According to r²SCAN+rVV10, a Li interstitial in rhombohedral Sb2Te3 in R-3m, rhombohedral has a Bader charge of the Li atom in charge state +1 of 0.88 e. At the HSE06 level, a defect pair of a Na interstitial and Al on the Si site in quartz (SiO2) in P3221, trigonal (charge +1, spin 1/2, about C1 symmetry, nucleus: O with 1 Si at 1.61 Å and 1 Al at 1.72 Å, 2.52 Å from the atom with the most spin) (remark: HSE06, which gave the structure, may spread the hole too far) shows an isotropic hyperfine interaction with the oxygen-17 nucleus of -20.6 MHz, a ¹⁷O anisotropic HFCC A_aniso (A∥ = A_iso + 2A_aniso) of -43.0 MHz, a ¹⁷O C_Q of 4.89 MHz, an asymmetry parameter of the electric-field-gradient (EFG) tensor of 0.39, a ∫(ρ↑ − ρ↓) dV over the atom's Voronoi cell of 0.258 electrons and a s-projected spin magnetization within the atom's PAW sphere of 0.005 electrons. According to r2SCAN, a defect pair of a H interstitial and Se on the S site in 2H-MoS2 (2H polytype, at the measured lattice, charge -1, Cs symmetry, atom: the defect's H, with 1 S as neighbours) has a highest local vibrational mode (LVM) frequency with only this atom allowed to move of 1757 cm⁻¹, an Einstein-oscillator wavenumber ν̃_E for one atom vibrating along its second-stiffest axis in an otherwise rigid lattice of 761 cm⁻¹ and an Einstein wavenumber along the softest principal axis (all other atoms fixed) of 645 cm⁻¹. At the ωB97X-V level, the product complex of the gas-phase ligand exchange MnCp2 + AlCl3 → MnCpCl + AlCpCl2 (sextet) shows a Mn–Cl bond length (additional bond between the reactants) of 2.57 Å, a Mayer bond order (MBO) of the additional Mn–Cl bond linking the reactants of 0.37, a Hirshfeld fragment charge (first reactant) of 0.16 e and an α minus β electron population on the first reactant's atoms of 4.79.